F diffusion along the Σ11 (113)[1-10] symmetric tilt grain boundary in bcc W; GGA-PBEsol (remark: the same calculation in r2SCAN missed its lab check); ΔE for moving the solute from its most stable bulk W site to the segregation site (negative = downhill): -3.31 eV